{"formula": "Rb2NpPuBr8", "sg": "P-1", "xc": "r²SCAN+rVV10", "conduction-band density-of-states effective mass [m0]": 14, "CB effective density of states at 300 K [cm⁻³]": 1.3e+21, "CB1–CB2 separation within the CBM spin channel [eV]": 0.08, "valence band DOS mass [m0]": 12, "valence band effective density of states Nv at 300 K [cm⁻³]": 1e+21, "VB1–VB2 splitting in the spin channel of the VBM [eV]": 0.15}
{"formula": "La6MnGe2S14", "sg": "P3", "xc": "r2SCAN", "conduction-band density-of-states effective mass [m0]": 2.0, "CB effective density of states at 300 K [cm⁻³]": 7.1e+19, "CB1–CB2 separation within the CBM spin channel [eV]": 0.02, "hole effective mass [m0]": 7.6, "valence band DOS mass [m0]": 7.6, "valence band effective density of states Nv at 300 K [cm⁻³]": 5.2e+20}
{"formula": "Ac2HgOsO8", "sg": "C2/m", "xc": "r2SCAN", "conduction-band density-of-states effective mass [m0]": 2.5, "CB effective density of states at 300 K [cm⁻³]": 9.8e+19, "energy distance from the lowest conduction band to the next [eV]": 0.26, "hole effective mass [m0]": 4.0, "valence band DOS mass [m0]": 4.8, "valence band effective density of states Nv at 300 K [cm⁻³]": 2.6e+20}
{"formula": "Cs4BaF6", "sg": "R-3c", "xc": "r2SCAN", "conduction-band density-of-states effective mass [m0]": 0.50, "CB effective density of states at 300 K [cm⁻³]": 9e+18, "energy distance from the lowest conduction band to the next [eV]": 0.79, "hole effective mass [m0]": 14, "valence band DOS mass [m0]": 18, "valence band effective density of states Nv at 300 K [cm⁻³]": 2e+21}
{"formula": "SrMnOS", "sg": "Cmc2_1", "xc": "r2SCAN", "conduction-band density-of-states effective mass [m0]": 1.3, "CB effective density of states at 300 K [cm⁻³]": 3.8e+19, "CB1–CB2 separation within the CBM spin channel [eV]": 0.05, "hole effective mass [m0]": 5.6, "valence band DOS mass [m0]": 10, "valence band effective density of states Nv at 300 K [cm⁻³]": 8.4e+20}
{"formula": "C13H14FNO2S2Si", "sg": "P-1", "xc": "r²SCAN+rVV10", "conduction-band density-of-states effective mass [m0]": 11, "CB effective density of states at 300 K [cm⁻³]": 9.4e+20, "energy distance from the lowest conduction band to the next [eV]": 0.07, "hole effective mass [m0]": 12, "valence band DOS mass [m0]": 8.9, "valence band effective density of states Nv at 300 K [cm⁻³]": 6.7e+20}
{"formula": "alpha-Cs3Sb2Cl9", "sg": "P-3m1", "xc": "r²SCAN+rVV10", "conduction-band density-of-states effective mass [m0]": 2.6, "CB effective density of states at 300 K [cm⁻³]": 1e+20, "energy distance from the lowest conduction band to the next [eV]": 0.00, "hole effective mass [m0]": 0.90, "valence band DOS mass [m0]": 1.1, "valence band effective density of states Nv at 300 K [cm⁻³]": 2.7e+19}
{"formula": "TlGaMo2O8", "sg": "P-3m1", "xc": "r2SCAN", "conduction-band density-of-states effective mass [m0]": 9.4, "CB effective density of states at 300 K [cm⁻³]": 7.2e+20, "energy distance from the lowest conduction band to the next [eV]": 0.04, "hole effective mass [m0]": 2.8, "valence band DOS mass [m0]": 5.7, "valence band effective density of states Nv at 300 K [cm⁻³]": 3.4e+20}
{"formula": "Ra2SrPoO6", "sg": "R-3", "xc": "r2SCAN", "conduction-band density-of-states effective mass [m0]": 0.49, "CB effective density of states at 300 K [cm⁻³]": 8.6e+18, "energy distance from the lowest conduction band to the next [eV]": 3.54, "hole effective mass [m0]": 4.1, "valence band DOS mass [m0]": 10, "valence band effective density of states Nv at 300 K [cm⁻³]": 8.5e+20}
{"formula": "K3Co2O4", "sg": "C2/c", "xc": "r²SCAN+U", "conduction-band density-of-states effective mass [m0]": 3.7, "CB effective density of states at 300 K [cm⁻³]": 1.8e+20, "CB1–CB2 separation within the CBM spin channel [eV]": 0.17, "exchange splitting between the conduction band minima of the two spin channels [eV]": 0.06, "hole effective mass [m0]": 4.8, "valence band DOS mass [m0]": 4.9}
{"formula": "Cs5TaS4Br2", "sg": "Amm2", "xc": "r²SCAN+rVV10", "conduction-band density-of-states effective mass [m0]": 1.8, "CB effective density of states at 300 K [cm⁻³]": 5.8e+19, "energy distance from the lowest conduction band to the next [eV]": 0.04, "hole effective mass [m0]": 4.2, "valence band DOS mass [m0]": 10, "valence band effective density of states Nv at 300 K [cm⁻³]": 8e+20}
{"formula": "cubic double perovskite Ba2BiSbO6", "xc": "r2SCAN", "conduction-band density-of-states effective mass [m0]": 0.85, "CB effective density of states at 300 K [cm⁻³]": 2e+19, "energy distance from the lowest conduction band to the next [eV]": 2.47, "hole effective mass [m0]": 0.68, "valence band DOS mass [m0]": 2.6, "valence band effective density of states Nv at 300 K [cm⁻³]": 1.1e+20}